Calculated properties

* a single Ti adatom on hydroxylated α-Al2O3(0001), with 15.3 bridging OH per nm², including any reaction with the surface: r²SCAN+rVV10 (remark: this method missed its lab check; it reacts with the surface, and a lower structure may well be missing) adatom adsorption energy vs. free atom, sign chosen so that positive means bound 1.35 eV
* ruthenium (Ru) [P6$_3$/mmc, No. 194], prismatic edge ⟨a⟩ dislocation, slip vector 1/3⟨11-20⟩, slip plane (1$\bar{1}$00), line sense [0001], supercell with a ±b pair spaced 21 Å apart: RPBE on PBEsol geometries (remark: not checked against measurements) dislocation line energy (core + elastic) 1.993 eV/Å
* (001)Si/Si$_4$O$_5$N$_2$ structure, N atom (bonded to 3 Si at 1.71 to 1.75 Å; 2.2 Å from the defect's centre; 0.3 Å into the amorphous Si4O5N2 from the interface) at interstitial H (charge -1; 1.9 Å into the Si from the interface) in a stack: r²SCAN ΔSCF on HSE06 geometries (remark: atoms' shifts narrowly missed their lab check; one small model of the interface) nitrogen 1s binding energy minus its average over the interior of the amorphous Si$_4$O$_5$N$_2$ lacking the defect -1.83 eV
* α-cristobalite SiO$_2$(101) slab with a surface F density of 4.9 atoms/nm², C atom (bonded to H and 2 C; one of 3 alike) of intact adsorbed pyridine, adsorption density 0.61 nm⁻²: HSE06 ΔSCF on r²SCAN+rVV10 geometries (remark: not checked against measurements) core-level C 1s binding-energy shift (relative to C bonded to H and 2 C in gaseous pyridine, 1.39 and 1.39 Å from its heavy neighbours) 1.00 eV
* reaction Ni(iPr-amd)2(g) → Ni(s) + 2 CH3CH(CH3)NC(CH3)NC(CH3)CH3(g) + H2(g), iPr-amd: N,N'-diisopropylacetamidinate: ωB97M-V with measured sublimation enthalpies (remark: this method missed its lab check) enthalpy change of the reaction at 298 K 0.58 eV
* reaction Rh(C2H4)2(Cp)* → Rh(cyclo[CCHCHCHCH])(C2H4)2* + H* on Si-terminated MnP-type RhSi(011) (axes b < a < c): harmonic transition-state theory on RPBE//rev-vdW-DF2 (remark: the reactant is unbound in this method, so this means little) log10 of the forward rate constant in s⁻¹ at 200 °C 7.5, log10 of the forward rate constant in s⁻¹ at 300 °C 8.4, log10 of the forward rate constant in s⁻¹ at 400 °C 9.1
* gas-phase reaction TiF(NMe2)3 → Ti(NMe2)3 + F: a collision-limit estimate on r²SCAN-D4//PBE0-D3(BJ) (remark: not checked against measurements) upper bound on log10(k∞/s⁻¹) at 200 °C -52.5, upper bound on log10(k∞/s⁻¹) at 300 °C -40.3, upper bound on log10(k∞/s⁻¹) at 400 °C -31.8
* cubic indium(III) oxide, silicon substituting for indium complexed with a hydrogen interstitial defect, charge +2, on the In site with 6 O at 2.13 to 2.23 Å, atom: In with 6 O at 2.08 to 2.57 Å, 3.8 Å from the defect: PBEsol ΔSCF on r²SCAN geometries (remark: such values missed their lab check, which had only other elements) In 3d core-level shift relative to the same site in the perfect crystal 0.84 eV, In 3d BE shift referenced to the mean over In sites in the pristine host 0.85 eV
* beta-Si3N4 [P63/m], Pt on Si's site, charge -1, spin 1/2, about C1 symmetry, nucleus: Pt with 4 N at 1.97 to 2.12 Å, part of the defect and with the most spin: r²SCAN on HSE06 geometries site spin magnetisation (Voronoi-cell integration) 0.527 electrons
* 4H-silicon carbide, copper substituting for silicon, h configuration on the Si sublattice, M(q = 0) = 3 μ_B, M(q = -1) = 2 μ_B: DD-r²SCAN (0/-1) thermodynamic transition level above the valence band edge 1.40 eV, (0/-1) thermodynamic transition level below the conduction band edge 2.11 eV
* the aqueous equilibrium C6H5O7³⁻ ⇌ C6H4O7⁴⁻ + H⁺, ligand, in any protonation state: citrate: r²SCAN-D4/SMD//B3LYP-D4 with 12 explicit outer waters (remark: the method's mean absolute error on like measurements is 2.0 log units) −log₁₀ K$_a$ (T = 25 °C) 16.6
* zinc-blende indium phosphide, native phosphorus interstitial, charge state +1: DFT (r2SCAN) net atomic charge from Bader analysis for one P atom 4.8 Å from the center of the defect -0.80 e